| Compound | Symmetry | System | Theory | Remark | Axial ⁹¹Zr hyperfine coupling b (A∥ = a + 2b) [MHz] |
|---|---|---|---|---|---|
| monoclinic ZrO₂ | - | oxygen interstitial, charge -1, spin 1/2, about C1 symmetry, nucleus: Zr with 8 O at 2.06 to 2.37 Å, 2.36 Å from the atom with the most spin | DD-PBE0 on HSE06 geometries | this charge is never the stable one; the isotropic part lacks core polarization | -0.44 |
| HfZrO₄ | No. 7 | carbon on the oxygen site adjacent to an oxygen monovacancy, polar orthorhombic phase, Hf and Zr in alternate (001) planes, charge +1, spin 1/2, on the O site with 2 Hf and 2 Zr at a mean 2.19 Å and the O site with 2 Hf and 2 Zr at a mean 2.19 Å, about C1 symmetry, nucleus: Zr with 6 O at 2.06 to 2.28 Å and 1 C at 2.32 Å, 2.32 Å from the atom with the most spin | DD-PBE0 on HSE06 geometries | this charge is never the stable one; the isotropic part lacks core polarization | -7.43 |